First-principles data

Within rev-vdW-DF2, cyclo[CCCHCHCH] adsorbed on Pt(111) is found to have a shortest adsorbate-to-substrate C–Pt bond distance of 2.01 Å, a longest intra-adsorbate C-C bond length of 1.50 Å and a C–H bond distance in the adsorbate of 1.09 Å.